When Ir substituting for Co (4-fold site) in MgCo6AsP3 (space group P-6m2) (1 in 18) is calculated with MACE-MPA-0 (machine-learned potential), the energy of substitution is 0.48 eV.

When monoclinic indium aluminum gallium nitride (In2Al3GaN6) (space group Pm, no. 6) is calculated with DFT-PBEsol, the hole effective mass m_h* harmonically averaged over directions is 0.988 m_e and the mixing enthalpy with respect to Pmn21 InGa2N3 and Pmn21 InAl2N3 is -3.753 meV atom⁻¹.

When orthorhombic nickel platinum aluminum oxide (NiPtAl2O8) (space group Pmmm, no. 47) is calculated with DFT-PBEsol (remark: doubtful: the cell and its end members may not have kept one structure), the mixing enthalpy with respect to Pmmm PtAlO4 and Pmmm NiAlO4 is -13.75 meV atom⁻¹.

We ran DFT (LDA) on an atomically thin sheet of trigonal zinc perrhenate (space group P-3m1, no. 164) (layer number N = 1) and found that its ionization potential (IP) is 9.08 eV.

When a neutral vacancy on the hydrogen sublattice (VH) (9-fold site) in rhombohedral barium titanium hydride (BaTiH4) (space group R-3m, no. 166) (42-atom cell, μ_i = μ_i(pure element)) is calculated with DFT-HSE06 (remark: doubtful: it includes the strain energy of another functional's geometry), the defect formation energy is -1.36 eV.

We ran SCAN+rVV10 on a neutral native tellurium interstitial (Te_i) in monoclinic Cd7ZnSe5Te3 (space group Pm, no. 6) (32-atom cell, μ_i = μ_i(pure element)) (remark: doubtful: it includes the strain energy of another functional's geometry) and found that its defect formation energy is 1.74 eV.

We ran DFT (LDA) on the (010) face of monoclinic titanium selenide (Ti2Se3) (space group P21/m, no. 11) (7.0 Å thin film) and found that its electron affinity (EA) is 5.01 eV.

When a (110) thin film of intermetallic MgCu2In (approx. thickness 11 Å, Ag instead of the outermost Cu) is calculated with DFT-HSE06 (remark: doubtful), the E_vac − E_F is 4.29 eV.

We ran DFT-r2SCAN on Co4In4Sn2BiSb (space group Pm) and found that its formation enthalpy is 0.11 eV atom⁻¹.

We ran DFT-HSE06 on a neutral O interstitial in ScZn2SbO6 (space group R3) (40-atom cell, from the pure elements) (remark: doubtful: it includes the strain energy of another functional's geometry) and found that its defect formation energy is 2.15 eV.

When Au substituting for Ru (site 1 of 2) in PtRu2NiGe4 (space group Pm) (25% Au) is calculated with PBEsol+DMFT, the largest local d moment surviving at long times in the paramagnet is 0.090 Bohr magnetons and the maximum instantaneous local moment of a d shell is 1.450 Bohr magnetons.

We ran DFT-r2SCAN on tetragonal magnesium copper gallium sulfide (Mg2CuGaS4) (space group I-42m, no. 121) and found that its a-axis length is 5.494 Å and its cell parameter along the c axis is 10.92 Å.

When the (101) face of tetragonal lanthanum nickel aluminum germanide (La2NiAl4Ge2) (space group I4/mmm, no. 139) (8.3 Å thin film) is calculated with PET-OMat-S (machine-learned potential), the surface energy is 1.03 J/m2.

When hexagonal intermetallic ZrCu2Sn (space group P63/mmc, no. 194) is calculated with r2SCAN+SOC, the density of states within about 0.2 eV of the Fermi energy is 0.201 states/eV per atom.

When trigonal intermetallic Ni2AgAl3 (11-20) (space group P3m1, no. 156) (4.2 Å thin film) is calculated with DFT-PBEsol (remark: doubtful), the density of states within about 0.2 eV of the Fermi energy is 0.864 states/eV per atom.

When monoclinic CsCrP2S7 (space group C2, no. 5) is calculated with DFT-r2SCAN, the highest spin magnetic moment among all atomic sites is 2.846 Bohr magnetons.